Calculated properties

compound & system & theory & remark & core-level W 4f7/2 binding energy (from the Fermi level, calibrated to one measured line) [eV] & core-level W 4f7/2 binding-energy shift (relative to the substrate's own line) [eV] & initial-state part of the W 4f7/2 shift (relative to the substrate's own line) [eV] & final-state (screening) part of the W 4f7/2 shift (relative to the substrate's own line) [eV] \\
\hline
uncovered (110) face of tungsten & surface W atom (bonded to 10 W, and to 2 O and Ru of the adsorbate; 0.1 Å above the adsorbate-free surface's top heavy atom) beside reacted RuO4 (split into Ru (on W) and 4 × O (on W)), surface coverage 0.88 nm⁻² & r²SCAN ΔSCF on r²SCAN+rVV10 geometries & its lab check passed, but had no case like this; other products may be lower & 31.88 & 0.49 & 0.66 & -0.17 \\